Calculated properties

amorphous HfO₂ bearing 6.7 fluorine atoms per square nanometer, surface Hf atom (bonded to 6 O, and to Cl of the adsorbate; 3.9 Å below the adsorbate-free surface's top heavy atom) beside intact adsorbed ZrCl4, coverage 0.84 per nm² | r²SCAN ΔSCF on r²SCAN+rVV10 geometries (remark: its lab check passed, but had no case like this; one small patch, and a learned potential made the glass; the surface is metastable, as it has a lower form; a bond of the surface opens; less sure for a transition metal in a compound) | core-level Hf 4f7/2 binding-energy shift (relative to the substrate's own line): 0.56 eV | initial-state part of the Hf 4f7/2 shift (relative to the substrate's own line): 0.63 eV | final-state (screening) part of the Hf 4f7/2 shift (relative to the substrate's own line): -0.07 eV